{"compound": "Cd6K3Rb3AsP5", "space_group": "No. 157", "method": "CAM-B3LYP", "remark": "doubtful: it includes the strain energy of another functional's geometry", "energy of mixing ΔE_mix (reference states: RbKCd2P2 and RbKCd2As2, both in space group P-3m1) [meV per atom]": 1.078}